HISS gives interstitial O near the interface of SiO2 on Si(001) (model 2) (0.1 Å into the Si from interface 1, bonded to 2 Si at charge 0) (remark: one site in one model; shallow levels aren't counted) a charge state stable for all Fermi levels in the Si band gap of 0.00 e.